Simulation summary

Calculations on amorphous Si65Mg35 oxide with r²SCAN+rVV10 (remark: a learned potential made the glass) yield a clamped-ion relative permittivity of 2.43 and a static dielectric constant ε$_{0}$ of 5.96.
With r²SCAN+rVV10, we obtain for a-HfO$_{2}$-Al$_{2}$O$_{3}$ (molar ratio 76.5:23.5) (remark: a learned potential made the glass) a clamped-ion relative permittivity of 3.89 and a static dielectric constant ε$_{0}$ of 17.2.
Calculations on a-Ta$_{2}$O$_{5}$-Bi$_{2}$O$_{3}$-GeO$_{2}$ (molar ratio 46:31:23) with r²SCAN+rVV10 (remark: a learned potential made the glass) yield a clamped-ion relative permittivity of 4.45 and a static dielectric constant ε$_{0}$ of 24.2.
With r²SCAN+rVV10, we obtain for a-B$_{45}$N$_{45}$C$_{10}$ (density 1.925 g/cm³) (remark: a learned potential made the glass) a clamped-ion relative permittivity of 3.95 and a static dielectric constant ε$_{0}$ of 5.80.
With r²SCAN+rVV10, we obtain for a-Si$_{0.72}$Ca$_{0.17}$Y$_{0.11}$O$_{1.02}$N$_{0.5}$ (remark: a learned potential made the glass) a clamped-ion relative permittivity of 3.01 and a static dielectric constant ε$_{0}$ of 8.18.
With r²SCAN+rVV10, we obtain for amorphous SiYAlMgOxNy (Si:Y:Al:Mg = 73:11:10:6, O:N = 80:20) (remark: a learned potential made the glass) a clamped-ion relative permittivity of 2.86 and a static dielectric constant ε$_{0}$ of 7.39.
Calculations on a-ZrO$_{2}$-La$_{2}$O$_{3}$-HfO$_{2}$ (molar ratio 45.1:22:32.9) with r²SCAN+rVV10 (remark: a learned potential made the glass) yield a clamped-ion relative permittivity of 4.42 and a static dielectric constant ε$_{0}$ of 24.6.
With r²SCAN+rVV10, we obtain for amorphous Hf76Al14Si5Zr5 oxynitride with 33% N (remark: a learned potential made the glass) a clamped-ion relative permittivity of 5.14 and a static dielectric constant ε$_{0}$ of 21.0.